Within r2SCAN+rVV10 on rescaled r2SCAN geometries, interstitial N in Pd (Fm-3m) (most stable site, N taken from N2 gas) (remark: the same calculation in r2SCAN missed its lab check on heats of solution; run without spin, though r2SCAN would give the crystal moments) is found to have an E_sol (no ZPE) of 1.19 eV and a solution energy E_sol with r²SCAN ZPE of 1.20 eV.
One NH3 molecule in organosilicate glass (SiCOH) with CH3/Si = 1/3 (Si30C10O55H30 model) (most stable location in one simulation box, center-to-nearest-atom distance in undisturbed glass: 2.22 Å, shortest contact: N···Si 2.01 Å) was studied in r2SCAN on r2SCAN+rVV10 geometries (remark: not checked against measurements; the glass is a bond-switching model), where its solution energy (relative to the free gas, negative if bound) equals -0.16 eV.
Ru_Al in TiAl3 (titanium trialuminide) (I4/mmm) (lowest-energy inequivalent site, rich limits bounded by the elemental phases or spontaneous vacancy formation, competing compounds not considered) was studied in r2SCAN (remark: not checked against measurements), where its defect formation energy of dissolved Ru, Ti-rich chemical potentials, bulk Ru reference equals -0.24 eV and its defect formation energy of dissolved Ru, Al-rich chemical potentials, bulk Ru reference equals 0.34 eV.
an additional cobalt atom in the amorphous HfO2 matrix (charge state -1, E_F at midgap, averaged over the lowest-energy site of each cell) was studied in HSE06 on r2SCAN geometries (remark: not checked against measurements; a learned potential made the glass; an electronic state is unsure; the glass settled further in some cells), where its solution energy with a gas-phase Co atom as reference equals 0.50 eV.
Within optB86b-vdW on r2SCAN geometries, Mo_Ru in RuAl (ruthenium aluminide) (Pm-3m) (chemical-potential range limited by precipitation of the pure elements or by vacancies forming spontaneously, without other compounds as competing phases) (remark: not checked against measurements) is found to have a defect formation energy of dissolved Mo, Ru-rich chemical potentials, bulk Mo reference of 1.19 eV and a defect formation energy of dissolved Mo, Al-rich chemical potentials, bulk Mo reference of -0.07 eV.
F_i in Co (cobalt) (Fm-3m) (FM, most stable site, F with 4 Co neighbors, F chemical potential from HF/H2) was studied in RPBE (remark: not checked against measurements), where its E_sol (no ZPE) equals 4.08 eV and its zero-point-corrected energy of solution ΔE_sol equals 4.05 eV.
F trapped at a vacancy of Ti in TiSi2 (Fddd) (F next to 1 Si and 1 Ti, including the vacancy's formation, F taken from F2 gas, removed Ti referred to the pure element) was studied in r2SCAN+rVV10 on rescaled r2SCAN geometries (remark: not checked against measurements), where its E_sol (no ZPE) equals 2.21 eV and its solution energy E_sol with r²SCAN ZPE equals 2.23 eV.
One Ar atom in organosilicate glass (SiCOH) with CH2 as a quarter of its bridges (modelled as Si32C16O48H32) (at one cell's lowest site, centred 2.75 Å from the nearest atom of the undisturbed glass, closest contact Ar to H 2.84 Å) was studied in rev-vdW-DF2 on r2SCAN+rVV10 geometries (remark: not checked against measurements; the glass is a bond-switching model), where its solution energy (relative to the free gas, negative if bound) equals -0.25 eV.